Ir6Zn3ZrAl2 [Immm], -1.5% equibiaxial strain in (100) by BLYP => density of states within about 0.4 eV of the Fermi level 0.236 states/eV per atom
AgInGeS4 [I-4] by GW (G0W0 from PBEsol) => computed band gap 2.6 eV
TaPt [P4/mmm] by DFT (r2SCAN) => density of states within about 0.2 eV of the Fermi level 0.515 states/eV per atom, mean Fermi velocity 6.606 10⁵ m/s, shear modulus (Hill average) 125.4 GPa, Young's modulus (Hill average) 325.4 GPa, elastic constant C11 497.4 GPa, elastic constant C12 109.4 GPa
Sr2SnI6 [C2/m], +3% biaxial strain in the (001) plane by PET-OMat-S+D3(BJ) (machine-learned potential) (remark: without LO-TO splitting) => highest zone-center phonon 138 cm-1
Mg3Ca [Pm-3m] by DFT (LDA) => density of states within about 0.2 eV of the Fermi level 0.641 states/eV per atom
Ti2ZnN MAX phase by AM05 => volume 13 Å³/atom
Mo (molybdenum) by PET-OMAD-S (machine-learned potential) => bulk modulus 259 GPa [experimental value: bulk modulus = 273 GPa (bcc)]
Ge2Bi2S5 [P-3m1] by DD-r2SCANH => computed band gap 0.9 eV